We ran r2SCAN+D3(BJ)+SOC on AlAs₂Ga₃N₂ in #8 (remark: doubtful: it includes the strain energy of another functional's geometry) and found that its ΔH_f is -0.4 eV atom⁻¹. We ran DFT (LDA) on the gold aluminum selenide AuAlSe₂ in #122 (remark: doubtful: it includes the strain energy of another functional's geometry) and found that its ΔH_f is -0.4 eV atom⁻¹. When LiLa2C3O9F in P-6m2 is calculated with EV93, the CBM effective mass is 4.10 m_0. We ran DFT-HSE06 on the rubidium zinc phosphide RbZnP in #129 and found that its theoretical bandgap energy is 0.8 eV. We ran DD-RSH-CAM on NaN₃ (sodium azide) in #140 and found that its theoretical bandgap energy is 7.1 eV. We ran DFT-PBEsol on intermetallic BaSrZn₂In₂ in #164 and found that its mean atomic volume is 28 Å^3/atom. When wolframite-type ScTaO4 in P2/c is calculated with DFT-HSE06, the theoretical bandgap energy is 5.8 eV. When the barium molybdenum bismuth oxide BaMoBiO₆ in #149 is calculated with DFT-HSE06, the ΔH_f is -1.8 eV atom⁻¹. We ran DFT-r2SCAN on intermetallic SrNiZnGa in #160 and found that its frequency of the lowest Γ-point optical mode (negative values denote imaginary frequencies) is 72.51 cm-1. Measurements on Mn3Ga (D0_22, I4/mmm) find an ordered moment of 3.29 μB (for Mn, 2b site, total magnitude, tilted 21 deg from c-axis, neutron diffraction). When Mn3Ga in Fm-3m is calculated with r2SCAN+rVV10 (remark: not the ground state), the electronic DOS in a window of about ±0.2 eV centered on the Fermi energy is 0.917 states/eV per atom, the average Fermi velocity is 3.444 10⁵ m/s, the spin polarisation of the electronic states near the Fermi level is -57.46 % and the maximum site-projected spin moment is 3.856 Bohr magnetons. We ran DFT-r2SCAN on ordered MgSe₀.₅Te₀.₅ in #122 (under 1.5 GPa pressure) and found that its volumetric change is -3.165 %. We ran r2SCAN+D3(BJ) on La₂PSe in #123 and found that its mean atomic volume is 28 Å^3/atom. When intermetallic CrRh₄CuGa₂ in #123 (under 5 GPa pressure) is calculated with DFT-HSE06, the theoretical bandgap energy is 0.0 eV. We ran DFT-r2SCAN on intermetallic CaFe₂Al₃ in #123 (with the lattice vectors of CaRu₂Al₃) (remark: without LO-TO splitting) and found that its ω_max(Γ) is 340 cm-1. We ran DFT-PBEsol on the lutetium palladium silicide Lu₂Pd₂Si in #71 and found that its ΔH_f is -0.9 eV atom⁻¹. As measured, Ba3P2 (phase not stated) has a formation enthalpy of -118 kcal/mol (298 K). We ran DFT-r2SCAN on Ba3P2 in P-3m1 and found that its ΔH_f is -1.2 eV atom⁻¹. When FeSi2 in Fm-3m is calculated with GW (G0W0@PBE), the electronic DOS in a window of about ±0.2 eV centered on the Fermi energy is 0.911 states/eV per atom and the average Fermi velocity is 4.072 10⁵ m/s. When Pt₃S₂Se₆ in #1 is calculated with DFT-r2SCAN, the S–neighbour distance averaged over the 3 closest atoms is 2.420 Å. We ran MACE-MPA-0 (machine-learned potential) on intermetallic Zr₂MoAu in #225 and found that its mean atomic volume is 19 Å^3/atom. We ran r2SCAN+rVV10 on FRuS in #156 and found that its frequency of the lowest Γ-point optical mode (negative values denote imaginary frequencies) is 216.1 cm-1. We ran DFT-r2SCAN on MgHg4S5 in I-4m2 and found that its frequency of the lowest Γ-point optical mode (negative values denote imaginary frequencies) is 18.29 cm-1, its Tr(κ_L)/3 at 300 K is 1.057 W/m-K, its basal-plane (⊥ c) lattice thermal conductivity at T = 300 K is 1.264 W/m-K and its κ_l,avg (300 K, no isotope scattering) is 1.068 W/m-K. We ran DFT-r2SCAN on PoS₃Sr₄ in #221 and found that its m_h* (harmonic average over directions) is 0.417 m_0, its maximum phonon frequency at Γ (simulation cell) is 188.2 cm-1 and its alloy formation enthalpy from the Fm3̄m parent compounds SrPo and SrS is 127.2 meV/atom. We ran vdW-DF-cx on MgZn3S2Te2 in R3m and found that its mean atomic volume is 25 Å^3/atom. We ran DFT-PBEsol on the magnesium mercury lead sulfide MgHg₂Pb₂S₅ in #44 and found that its theoretical min. direct gap is 0.872 eV.